Computed values

Calculations on Ga dopant on the interfacial In site of the TiN(001)/InP(001) contact (1.43×10¹⁴ per cm²) with HSE06 hybrid DFT (remark: an idealized interface; the same calculation in r2SCAN failed its lab check on Si and Ge) yield an energy difference ΔE (In site in the bulk-like region of InP minus main interfacial site) of 0.20 eV and a relative energy for In-site substitution in the fourth InP atomic layer (main interface site = 0) of 0.00 eV.